Simulation summary

- Zr2AuZn2 [P4/mbm, No. 127]: r2SCAN meta-GGA worst-axis resistivity scaling figure of merit ρ_0 × λ 34.3 ×10⁻¹⁶ Ω m²
- Ta3SBr4Cl3 [P3m1, No. 156]: r2SCAN+rVV10 conduction-band effective mass parallel to the ab plane 5.4 m_0, electron mass parallel to the c-axis 1.7 m_0